Computed values

DFT (r2SCAN) run on BaSrSn (F-43m, no. 216) finished: electron effective mass = 0.96 m_e
vdW-DF run on Pb3Hg2S3Te2 (R3m, no. 160) (remark: doubtful: the gap is so narrow that the bands may be inverted) finished: electron effective mass = 0.18 m_e
DFT (r2SCAN) run on LiGaSe2 (P-4m2, no. 115) finished: electron effective mass = 0.19 m_e
TM run on LiAg3TiSe4 (P-43m, no. 215) finished: electron effective mass = 1.66 m_e
HSE03 run on Hg2Cd4TeSSe4 (Cm, no. 8) finished: electron effective mass = 0.06 m_e
MS2 run on SrZrGe2O7 (C2, no. 5) finished: electron effective mass = 0.47 m_e
DFT (r2SCAN) run on Cu6SnWSe7S (R3m, no. 160) finished: electron effective mass = 0.12 m_e
hybrid DFT (HSE06) run on Ba6Cu2AuBi3 (Immm, no. 71) (remark: doubtful) finished: electron effective mass = 0.15 m_e